First-principles data

Q: What does PBEsol give for KTO (KTaO3) (Pm-3m) (at 10 GPa) (remark: doubtful)?
A: The hole effective mass mh* harmonically averaged over directions is 1.397 m₀.

Task: estimate the PBEsol result for Al2AsP (P-4m2).
Answer: largest normal-mode wavenumber at the simulation cell's Brillouin-zone center 412.8 1/cm and AlP–AlAs mixing energy (F-43m endmembers as reference) 6.867 meV/atom

Task: estimate the LAK result for hexagonal close-packed rhenium (at 8 GPa).
Answer: near-Fermi-level density of states (DOS, window half-width ≈ 0.2 eV) 0.748 states/eV per atom and average Fermi velocity 5.806 10⁵ m/s

Q: What does LAK give for hexagonal PtSn (at 2 GPa)?
A: The near-Fermi-level density of states (DOS, window half-width ≈ 0.2 eV) is 0.346 states/eV per atom and the average Fermi velocity is 10.24 10⁵ m/s.

Task: estimate the MS2 result for θ-tantalum nitride (P-6m2) (at 12 GPa).
Answer: near-Fermi-level density of states (DOS, window half-width ≈ 0.2 eV) 0.028 states/eV per atom

Task: estimate the PBE+D3(BJ) result for zinc silicon nitride (ZnSiN2) (P3m1) (+1% biaxial strain in the (0001) plane).
Answer: electron band mass 0.27 m₀

Task: estimate the PBE0@PBE result for B2NP (P-4m2) (-0.5% biaxial strain in the (001) plane).
Answer: calculated bandgap 2.73 eV

Q: What does r2SCAN give for fcc vanadium dihydride?
A: The near-Fermi-level density of states (DOS, window half-width ≈ 0.2 eV) is 0.460 states/eV per atom, the average Fermi velocity is 3.539 10⁵ m/s, the isotropically averaged Drude plasma energy is 5.147 eV and the orientationally averaged ρλ figure of merit is 7.080 10⁻¹⁶ Ω m².